formula  system  theory  remark  result
the reaction Ru(dmpd)2* + O* → Ru(CH3C(CH)CHC(CH2)CH3)(dmpd)* + OH* on Ru(0001)  dmpd: 2,4-dimethylpentadienyl  r2SCAN+rVV10//rev-vdW-DF2  this method puts whole depositions too far uphill  reaction energy for separately adsorbed reactants and products -2.42 eV
bare Al(111)  reaction Me* → CH2* + H* (ligand's decomposition on a metal; following CH4 → Me* + H), 1.10 nm² cell  RPBE//r2SCAN+rVV10  not checked against measurements  ΔrE 1.12 eV